Computed values

| crystal | space group | system | method | remark | electron effective mass [mₑ] |
|---|---|---|---|---|---|
| SnSSe | C2/m, no. 12 | freestanding sheet, 2-layer | r2SCAN+D3(BJ) | doubtful | 0.35 |
| ordered In₀.₅Ga₀.₅F₃ | R3̄, no. 148 | - | GAM | - | 0.51 |
| Cd₄At₇Cl | P1, no. 1 | - | DFT (r2SCAN) | - | 0.25 |
| Zr3S2TeSe3 | P1 | - | SOGGA11 | doubtful | 0.53 |
| ordered In₀.₅Ga₀.₅S₀.₅Se₀.₅ | Cm, no. 8 | freestanding sheet, 2-layer | r2SCAN+D3(BJ) | - | 0.35 |
| ordered In₀.₅Ga₀.₅Se | Pmma, no. 51 | freestanding sheet, 1-layer | DFT (LDA) | - | 0.15 |
| In3GaAl2P6 | Cm | - | DFT-PBEsol | doubtful | 0.13 |
| rhombohedral indium monoselenide | - | freestanding sheet, 2-layer | rVV10 | - | 0.14 |
| ordered RbNa₀.₅Li₀.₅CuAs | Pm, no. 6 | - | TASK | - | 0.32 |
| ordered KI₀.₇₅Cl₀.₂₅ | Pm3̄m, no. 221 | - | DFT-PBEsol | - | 0.35 |
| Fr₂TlAlF₆ | Fm3̄m, no. 225 | - | HISS | - | 1.05 |
| AsSe₂ | C2/m, no. 12 | - | vdW-DF2 | - | 0.24 |
| PtSeO₃ | P2₁/m, no. 11 | - | mBEEF | - | 1.57 |
| ordered Mg₀.₅Zn₀.₅S₀.₂₅Se₀.₂₅Te₀.₅ | P4̄, no. 81 | - | DFT-PBEsol | - | 0.14 |
| ordered Sc₀.₅In₀.₂₅Al₀.₂₅N | P4mm, no. 99 | - | r2SCAN+D3(BJ) | - | 0.30 |
| half-Heusler ZrNiGe | F4̄3m, no. 216 | - | rVV10 | - | 0.67 |
| InSbS | C2/m | sheet, 1 layer | DFT (LDA) | - | 0.22 |
| Pb₄AtI₇ | Cm, no. 8 | - | r2SCAN+rVV10 | - | 0.33 |
| Pb₃Hg₃SeTeS₄ | Cm, no. 8 | - | DFT (r2SCAN) | - | 0.23 |
| Ca₃Mg₆SbP₂As₃ | P31m, no. 157 | - | HLE17 | - | 0.45 |
| InGa₅Se₅S | Cm, no. 8 | - | r2SCAN+D3(BJ) | - | 0.15 |
| Al4PAs2Sb | I-4 | - | optB88-vdW | doubtful | 0.20 |
| FrRuF₆ | R3̄m, no. 166 | - | HISS | doubtful | 6.73 |
| Si₂Te₂I | P1̄, no. 2 | - | PBEsol+D3(BJ) | - | 0.78 |